First-principles data

LiCsTe [P4/nmm, No. 129] was studied in DFT (PBEsol) (remark: doubtful), where its m_e* equals 0.68 m0.
Within DFT (PBEsol), InBi2TeSe3Cl [Cm, No. 8] is found to have a m_e* of 0.23 m0.
Within optB86b-vdW, CdSnO3 [R3c] is found to have a m_e* of 0.16 m0.
MgAsO3 [R-3, No. 148] was studied in TASK, where its m_e* equals 0.65 m0.
CdCa2I6 [C2/m, No. 12] was studied in r²SCAN+D3(BJ) (remark: doubtful), where its m_e* equals 0.41 m0.
Within DFT (r2SCAN), Zn2Be2Te3S [Pm, No. 6] is found to have a m_e* of 0.33 m0.
Within WC, YAlO3 (yttrium monoaluminate) [P3m1, No. 156] is found to have a m_e* of 0.39 m0.
IrPTe [P213] was studied in DFT (r2SCAN), where its m_e* equals 0.67 m0.
KBC [P63/mmc, No. 194] was studied in r²SCAN+D3(BJ), where its m_e* equals 0.30 m0.
Within DFT (r2SCAN), Sr2SnO2Se2 [C2/m] (remark: doubtful) is found to have a m_e* of 0.29 m0.
Ba2SrCaTe4 [I4/mmm] was studied in DFT (r2SCAN) (remark: doubtful), where its m_e* equals 0.38 m0.
AlGaInP3 [P3m1, No. 156] was studied in DFT (r2SCAN), where its m_e* equals 0.15 m0.
Within WC, ZnBaSi2N4 [I-4, No. 82] is found to have a m_e* of 0.31 m0.
BiLaO4 [C2/c, No. 15] was studied in DFT (r2SCAN), where its m_e* equals 0.42 m0.
Within vdW-DF3-opt2, InGaAl2Sb4 [P-4m2] is found to have a m_e* of 0.03 m0.
CuAg3S2 [R-3m, No. 166] was studied in DFT (LDA), where its m_e* equals 0.39 m0.
Zn2Cd2MgS5 [R3m, No. 160] was studied in DFT (PBEsol), where its m_e* equals 0.16 m0.
MgCu2GeSeTe3 [Cm] was studied in hybrid DFT (HSE06) (remark: doubtful), where its m_e* equals 0.31 m0.
InZn2LiO4 [I-42m, No. 121] was studied in AM05, where its m_e* equals 0.23 m0.
Within rev-vdW-DF2, InScO3 [Pmn21, No. 31] is found to have a m_e* of 0.32 m0.
AlTl2NaF6 [Fm-3m, No. 225] was studied in DFT (PBEsol), where its m_e* equals 0.46 m0.
TiAg2Rb2Se4 [C222, No. 21] was studied in BEEF-vdW (remark: doubtful), where its m_e* equals 1.80 m0.
Al3PAs2 [I-4m2] was studied in DFT (LDA) (remark: doubtful), where its m_e* equals 0.31 m0.
Within DFT (PBEsol), InCuSiTe3Se [P1, No. 1] (remark: doubtful) is found to have a m_e* of 0.11 m0.
Within SG4, Ba8P4SO [C2/m, No. 12] (remark: doubtful) is found to have a m_e* of 0.48 m0.
Within BLYP+U, HfKF5 [Immm, No. 71] (remark: doubtful) is found to have a m_e* of 2.75 m0.
V2PdO6 [C2/m, No. 12] was studied in DFT (PBEsol), where its m_e* equals 1.74 m0.
AgYOSe [R-3m, No. 166] was studied in DFT (r2SCAN), where its m_e* equals 0.35 m0.
SrHN [I4mm, No. 107] was studied in DFT (LDA), where its m_e* equals 0.30 m0.
K4SeSO6 [P3m1, No. 156] was studied in DFT (PBEsol), where its m_e* equals 1.87 m0.
NaBO2 (sodium metaborate) [Cc, No. 9] was studied in DFT (r2SCAN), where its m_e* equals 0.60 m0.
Within GLLB-SC, Cd6Te5Se [P31m, No. 157] is found to have a m_e* of 0.09 m0.